First-principles data

PoSe2 in No. 166, uniaxial strain ∥ [1-100]: +2% by r²SCAN+rVV10 -> computed band gap E_g 0.5 eV
TiSe5 in No. 63, biaxial ε_∥ = +1.2%, (010) plane by mBEEF -> computed band gap E_g 0.0 eV
LuNb2Al4 in No. 139, biaxial ε_∥ = +1%, (001) plane by HSE06 -> computed band gap E_g 0.0 eV
NbV3Rh12 in No. 229 by PBEsol -> computed band gap E_g 0.0 eV
Li2CaNb2O7 in No. 139 by r²SCAN -> computed band gap E_g 2.0 eV
Ni2In-type MnFeGe, uniaxial strain ∥ [1-100]: +3% by PBEsol+DMFT -> computed band gap E_g 0.0 eV
SiO2 in No. 87, same cell size and shape as GeO2 by r²SCAN -> computed band gap E_g 4.6 eV; vs measured: unstrained SiO2 (amorphous): band gap = 8.9 eV (approximate)
Y2InGa2P5 in I4mm by HSE06 -> computed band gap E_g 0.0 eV
ScGeSbTe4 in R3m by rev-vdW-DF2 -> computed band gap E_g 0.0 eV
BaAl2HfO6 in No. 123 by WC -> computed band gap E_g 2.1 eV
kyanite (Al2SiO5) in No. 2, uniaxial strain ∥ [010]: +1.5% by evGW0@r²SCAN -> computed band gap E_g 9.0 eV; vs measured: unstrained Al2SiO5 (kyanite, P-1): band gap = 9.4 eV (300 K, normal-incidence specular reflectance)
Ag4Cl2IBr in Ama2 by GW (G₀W₀@HSE06) -> computed band gap E_g 2.7 eV
TiPt2Al in No. 123, -3% equibiaxial strain in (001), other strain components zero by WC -> computed band gap E_g 0.0 eV
Ba6CdBiSb in No. 174 by HSE06 -> computed band gap E_g 0.0 eV
W2Mo2SeTe7 in No. 156, +2% [1-100] uniaxial strain, lateral dimensions fixed by r²SCANh -> computed band gap E_g 0.8 eV
Ba2Cu2AsSbF2 in No. 99, biaxial ε_∥ = +2.4%, (001) plane by PBEsol -> computed band gap E_g 0.0 eV